{"formula": "Ti2Fe", "sg": "I4/mmm", "xc": "optB88-vdW", "density of states within about 0.2 eV of the Fermi level [states/eV per atom]": 1.160, "mean Fermi velocity [10⁵ m/s]": 2.519}
{"formula": "tetragonal Cu1 Ga1 Mg4", "sg": "I422, tetragonal", "xc": "PBEsol", "density of states within about 0.2 eV of the Fermi level [states/eV per atom]": 0.376}
{"formula": "orthorhombic Nb1 Pd2", "sg": "Immm, orthorhombic", "xc": "r2SCAN", "density of states within about 0.2 eV of the Fermi level [states/eV per atom]": 0.592, "mean Fermi velocity [10⁵ m/s]": 5.686}
{"formula": "Ti4CoPt", "sg": "P4/mmm", "xc": "MS0", "density of states within about 0.2 eV of the Fermi level [states/eV per atom]": 0.606, "spin polarisation near the Fermi level [%]": 0.21, "largest spin moment on one atom [μB]": 1.335}
{"formula": "orthorhombic B1 Pd2", "sg": "Pnnm, orthorhombic", "case": "-1.6% uniaxial strain along [010]", "xc": "SCAN+rVV10", "density of states within about 0.2 eV of the Fermi level [states/eV per atom]": 0.263}
{"formula": "orthorhombic Ag5 Pd4", "sg": "Immm, orthorhombic", "case": "-1.5% biaxial strain in the (100) plane", "xc": "HSE06", "density of states within about 0.2 eV of the Fermi level [states/eV per atom]": 0.226, "mean in-plane stress, positive in tension [GPa]": -2.940}
{"formula": "monoclinic Bi2 O6 Ru1 Ti1", "sg": "C2/m, monoclinic", "case": "at 4 GPa", "xc": "r2SCAN", "density of states within about 0.2 eV of the Fermi level [states/eV per atom]": 0.300}
{"formula": "tetragonal Fe3 Si2 W1", "sg": "P4/mmm, tetragonal", "xc": "vdW-DF2", "density of states within about 0.2 eV of the Fermi level [states/eV per atom]": 0.479}
{"formula": "hexagonal In1 N2 S1 Ti4", "sg": "P-6m2, hexagonal", "case": "+1.2% biaxial strain in the (11-20) plane", "xc": "PBEsol", "density of states within about 0.2 eV of the Fermi level [states/eV per atom]": 0.521, "energy relative to the unstrained cell [meV/atom]": 4.014, "mean in-plane stress, positive in tension [GPa]": 4.030}
{"formula": "trigonal Al4 Fe3 Mn2", "sg": "P-3m1, trigonal", "case": "at 4 GPa", "xc": "r2SCAN", "density of states within about 0.2 eV of the Fermi level [states/eV per atom]": 0.446, "spin polarisation near the Fermi level [%]": -17.17, "largest spin moment on one atom [μB]": 3.113}
{"formula": "monoclinic Al1 Cu1 Ti2", "sg": "P2_1/m, monoclinic", "case": "-2.4% uniaxial strain along [100]", "xc": "PBEsol", "density of states within about 0.2 eV of the Fermi level [states/eV per atom]": 0.755, "energy relative to the unstrained cell [meV/atom]": 3.046, "uniaxial stress, positive in tension [GPa]": -2.357}
{"formula": "monoclinic Al2 Ga1 Hf2 W1", "sg": "C2/m, monoclinic", "case": "+6.75% shear strain between [001] and [010]", "xc": "PBEsol", "density of states within about 0.2 eV of the Fermi level [states/eV per atom]": 0.635, "energy relative to the unstrained cell [meV/atom]": 20.48, "shear stress [GPa]": 5.604}
{"formula": "tetragonal ordered Si0.5Ge0.5", "sg": "I-4m2, tetragonal", "xc": "revTPSS", "density of states within about 0.2 eV of the Fermi level [states/eV per atom]": 0.360, "mean Fermi velocity [10⁵ m/s]": 13.14}
{"formula": "trigonal diniobium carbide (Nb2C)", "sg": "P-3m1, trigonal", "xc": "PBEsol", "density of states within about 0.2 eV of the Fermi level [states/eV per atom]": 0.491, "mean Fermi velocity [10⁵ m/s]": 2.945}
{"formula": "tetragonal Ca1 Co1 Sb2", "sg": "P4/nmm, tetragonal", "case": "at 8 GPa", "xc": "r2SCAN", "density of states within about 0.2 eV of the Fermi level [states/eV per atom]": 0.499, "spin polarisation near the Fermi level [%]": -2.47, "largest spin moment on one atom [μB]": 0.841, "orbital moment of the most magnetic element [μB]": 0.041}
{"formula": "Y3Ni2AgAl3", "sg": "P-62m", "xc": "r2SCAN", "density of states within about 0.2 eV of the Fermi level [states/eV per atom]": 0.675}
{"formula": "orthorhombic Cr3 Cu1", "sg": "Cmmm, orthorhombic", "xc": "rev-vdW-DF2", "density of states within about 0.2 eV of the Fermi level [states/eV per atom]": 0.842, "mean Fermi velocity [10⁵ m/s]": 3.689}
{"formula": "tetragonal titanium digermanide (TiGe2)", "sg": "I4/mmm, tetragonal", "case": "on the lattice of MoGe2", "xc": "r2SCAN", "density of states within about 0.2 eV of the Fermi level [states/eV per atom]": 0.801, "mean Fermi velocity [10⁵ m/s]": 4.755}
{"formula": "tetragonal Ga1 Hg3 Sr1", "sg": "I4mm, tetragonal", "xc": "GAM", "remark": "doubtful: it relaxed to a cell whose proportions differ from the given one's by over 8%", "density of states within about 0.2 eV of the Fermi level [states/eV per atom]": 0.524}
{"formula": "Nb6AlGa", "sg": "Pm-3", "xc": "HSE06", "density of states within about 0.2 eV of the Fermi level [states/eV per atom]": 1.111}
{"formula": "MgNi6Ga", "sg": "P4/mmm", "case": "on the lattice of MgPt6Ga", "xc": "HSE06", "density of states within about 0.2 eV of the Fermi level [states/eV per atom]": 0.457, "spin polarisation near the Fermi level [%]": -40.44, "largest spin moment on one atom [μB]": 0.752}
{"formula": "Mn2NiMg3", "sg": "P4/mmm", "case": "on the lattice of Mn2NiAl3", "xc": "PBEsol", "density of states within about 0.2 eV of the Fermi level [states/eV per atom]": 0.583, "spin polarisation near the Fermi level [%]": -38.98, "largest spin moment on one atom [μB]": 2.661, "magnetocrystalline anisotropy (positive for an easy axis) [meV/atom]": 0.043, "magnetocrystalline anisotropy per volume (positive for an easy axis) [MJ/m³]": 0.554, "orbital moment of the most magnetic element [μB]": 0.021}
{"formula": "Ba2Ni4Zn3Ga", "sg": "P-4m2", "case": "on the lattice of Ba2Au4Zn3Ga", "xc": "LDA", "density of states within about 0.2 eV of the Fermi level [states/eV per atom]": 0.580}
{"formula": "GaSb2Se", "sg": "R3m", "xc": "rev-vdW-DF2", "density of states within about 0.2 eV of the Fermi level [states/eV per atom]": 0.439, "mean Fermi velocity [10⁵ m/s]": 6.150}